1. W [Im-3m], C atoms randomly occupying interstitial sites, 12.0 per 100 lattice sites: LDA on PBEsol geometries electronic density of states at the Fermi energy, N(EF) 0.55 states/(eV atom)
2. the reaction Ir(CH2CHCH2)(CO)* → Ir(CH2CHCH2)* + CO* on Al/Ir-terminated IrAl(110): harmonic transition-state theory on r²SCAN+rVV10//rev-vdW-DF2 (remark: the same calculation in rev-vdW-DF2 missed its lab check on barriers) decadic logarithm of the forward rate coefficient in s⁻¹ at 200 °C 5.2, decadic logarithm of the forward rate coefficient in s⁻¹ at 300 °C 6.5, decadic logarithm of the forward rate coefficient in s⁻¹ at 400 °C 7.4, 300 °C reverse rate constant per site at unit coverages, log10(k/s⁻¹) 6.0
3. the transition state for diffusion of H into the Ir(111) surface, 1.7 H atoms/nm², between its most stable site up to 2.15 Å deep and that 2.15 to 4.3 Å deep: rev-vdW-DF2 greatest distance moved by a host atom 0.12 Å, energy cost of distorting the host lattice 0.40 eV
4. BuSH adsorbed on hydroxylated monoclinic ZrO2(-111), with 4.5 bridging OH per nm², coverage 0.75 per nm², reacted: split into C4H9S (on Zr) and H (on O), 1 S-H bond opened: rev-vdW-DF2//r²SCAN+rVV10 (remark: not checked against measurements; other products may be lower) energy change on reactive adsorption of the gas-phase molecule (negative if exothermic) -1.10 eV